First-principles data

Ga$_{4}$C (R-3m), +1% (0001) biaxial strain by r2SCAN → lattice parameter a 7.580 angstrom, length of lattice vector c 17.06 angstrom, volumetric mass density 5.122 g/cc, mean nearest-neighbour distance 2.055 angstrom, shortest bond length from Ga to its first coordination sphere 2.109 angstrom, maximum distance from Ga to its first-shell neighbors 2.663 angstrom
CoFe (Cmmm), -0.5% [001] uniaxial strain by vdW-DF → total magnetic moment per atom 2.13 μB/atom [experiment: unstrained CoFe (ordered CsCl type, Pm-3m): saturation moment per atom 2.5 μB (298 K, atomically ordered, approximate value)]
HfTiBr5Cl3 (P1), +3% biaxial strain in the (001) plane by PBE+D3(BJ) (remark: doubtful) → electron effective mass m* 3.84 m_0
CrNbC$_{2}$ (P-6m2) by PBE → volume 10.0 Å^3/atom